Calculated properties

Within r2SCAN molecular dynamics, the recoil ejection of Cl from the surface of initially bare Mo(100), then modified (added Cl: 1.3 per nm²) (kick along the outward normal to the Cl atom, which has 2 Cl-Mo bonds to the surface and is outermost, 0.79 nm² cell at 0 K, one trajectory after a recoil of 4.892 eV) (remark: the fragment may still share charge with the slab where its flight was stopped) is found to have a kinetic energy of the chlorine atom's motion normal to the surface at 10.19 fs into the trajectory of 4.20 eV, a kinetic energy of the chlorine atom's motion normal to the surface at 22.19 fs into the trajectory of 3.11 eV, a kinetic energy of the chlorine atom's motion normal to the surface at 36.3 fs into the trajectory of 2.20 eV, a kinetic energy of the chlorine atom's motion normal to the surface at 50.09 fs into the trajectory of 1.65 eV and a kinetic energy of the chlorine atom's motion normal to the surface at 69.33 fs into the trajectory of 1.23 eV.